When an I atom (bonded to Hf, and to 2 Ru of the surface; one of 2 alike) of intact adsorbed HfI4 on bare (0001)-oriented ruthenium surface (coverage 0.99 per nm²) is calculated with PBEsol ΔSCF on r²SCAN+rVV10 geometries (remark: not checked against measurements; partly dissociated, with a bond stretched by over 18%), the chemical shift of the iodine 3d5/2 binding energy relative to iodine bonded to hafnium in HfI₄ vapour, corrected by adding the work function of the adsorbate-free surface is -1.02 eV. We ran PBEsol ΔSCF on r²SCAN+rVV10 geometries on an I atom (in HHfI2O; bonded to Hf) of the adsorbed product of the step O-HfI3* + H2O → O-HfI2(OH)* + HI (earlier: HfI4 binds at O-H and loses I as HI) on hydroxylated monoclinic HfO2(-111), with 2.3 terminal OH and 2.3 bridging OH per nm² (coverage 0.76 per nm²) (remark: not checked against measurements; the product may have lower forms) and found that its I 3d5/2 binding energy shift relative to I bonded to Hf in gas-phase HfI₄ is -1.91 eV. We ran PBEsol ΔSCF on r²SCAN+rVV10 geometries on an I atom (bonded to Al of the surface; one of 2 alike) of reacted SiH2I2 (split into SiH (on O), H (on Al) and 2 × I (on Al)) on Al₂O₃(0001) (α phase, clean surface) (coverage 0.73 per nm²) (remark: not checked against measurements; other products may be lower) and found that its I 3d5/2 binding energy shift relative to I bonded to Si in gas-phase SiH₂I₂ is -2.90 eV. We ran PBEsol ΔSCF on r²SCAN+rVV10 geometries on an I atom (bonded to Si and Ni of the surface; one of 2 alike) of reacted SiI4 (split into I2Si (on Ni and Si) and 2 × I (on Ni and Si)) on pristine (010) facet of Pnma NiSi (smallest lattice constant b) (coverage 0.89 per nm²) (remark: not checked against measurements; the thin slab distorts; the surface is metastable, as it has a lower form; other products may be lower) and found that its chemical shift of the iodine 3d5/2 binding energy relative to iodine bonded to silicon in SiI₄ vapour, corrected by adding the work function of the adsorbate-free surface is -2.23 eV. We ran HSE06 ΔSCF on r²SCAN+rVV10 geometries on an I atom (bonded to Hf; one of 4 alike) of intact adsorbed HfI4 on a-SiO₂ (4.1 Si-CH₃/nm²) (coverage 0.69 per nm²) (remark: not checked against measurements; one small patch, and a learned potential made the glass; at best metastable, as a reacted form is lower) and found that its I 3d5/2 binding energy shift relative to I bonded to Hf in gas-phase HfI₄ is -2.52 eV. When an I atom (in HfI3; bonded to Hf; accepting an H bond from N; one of 3 alike) of the adsorbed product of the step N-H* + HfI4 → N-HfI3* + HI on β-Si₃N₄(0001) (6.0 NH₂/nm², 6.0 NH/nm²) (coverage 0.67 per nm²) is calculated with HSE06 ΔSCF on r²SCAN+rVV10 geometries (remark: not checked against measurements; the product may have lower forms), the I 3d5/2 binding energy shift relative to I bonded to Hf in gas-phase HfI₄ is -3.93 eV. When an I atom (bonded to 3 Zn of the surface) of reacted SiH2I2 (split into H2ISi (on O) and I (on Zn)) on clean surface of InGaZnO₄ in the amorphous phase (coverage 0.86 per nm²) is calculated with r²SCAN ΔSCF on r²SCAN+rVV10 geometries (remark: not checked against measurements; one small patch, and a learned potential made the glass; other products may be lower), the I 3d5/2 binding energy shift relative to I bonded to Si in gas-phase SiH₂I₂ is -0.06 eV, the initial-state contribution to the I 3d5/2 core-level shift relative to I bonded to Si in gas-phase SiH₂I₂ is 1.41 eV and the I 3d5/2 BE shift due to final-state effects, referenced to I bound to Si in SiH₂I₂ vapor is -1.47 eV. We ran r²SCAN ΔSCF on r²SCAN+rVV10 geometries on an I atom (bonded to Hf, and to Mo of the surface) of intact adsorbed HfI4 on Mo(110)-(2×1)-O (θ = 1/2, 3-fold hollow sites) (coverage 0.89 per nm²) (remark: not checked against measurements) and found that its chemical shift of the iodine 3d5/2 binding energy relative to iodine bonded to hafnium in HfI₄ vapour, corrected by adding the work function of the adsorbate-free surface is -1.56 eV, its ΔBE_initial(I 3d5/2) vs. I bonded to Hf in HfI₄(g), with Φ of the adsorbate-free surface added is 0.70 eV and its electronic relaxation part of the work-function-corrected iodine 3d5/2 XPS shift vs. I attached to Hf in HfI₄ vapour (Φ of the adsorbate-free surface added) is -2.26 eV. We ran PBEsol ΔSCF on r²SCAN+rVV10 geometries on an I atom (bonded to Hf; one of 4 alike) of intact adsorbed HfI4 on Si(100)-(2×1), with one OH and one H on each dimer, and every OH on the same side of the row (coverage 0.85 per nm²) (remark: not checked against measurements) and found that its I 3d5/2 binding energy shift relative to I bonded to Hf in gas-phase HfI₄ is -2.20 eV. We ran r²SCAN ΔSCF on r²SCAN+rVV10 geometries on an I atom (in HfI3; bonded to Hf, and to Ir of the surface; one of 3 alike) of reacted HfI4 (split into HfI3 (on Ir) and I (on Ir)) on bare (111)-oriented iridium surface (coverage 0.98 per nm²) (remark: not checked against measurements; other products may be lower) and found that its chemical shift of the iodine 3d5/2 binding energy relative to iodine bonded to hafnium in HfI₄ vapour, corrected by adding the work function of the adsorbate-free surface is -1.34 eV, its ΔBE_initial(I 3d5/2) vs. I bonded to Hf in HfI₄(g), with Φ of the adsorbate-free surface added is 1.06 eV and its electronic relaxation part of the work-function-corrected iodine 3d5/2 XPS shift vs. I attached to Hf in HfI₄ vapour (Φ of the adsorbate-free surface added) is -2.40 eV.